LaY2In intermetallic (space group I-4m2) by PBEsol -> density of states within about 0.4 eV of the Fermi level 1.165 states/eV per atom